Q: What does PBEsol give for monoclinic Ta5Ni (space group P2/m, monoclinic)?
A: The mean atomic volume is 16.5 Å³/atom.